Task: estimate the PBEsol result for Hf2Pt2GaBi [I-42d].
Answer: formation enthalpy -0.81 eV/atom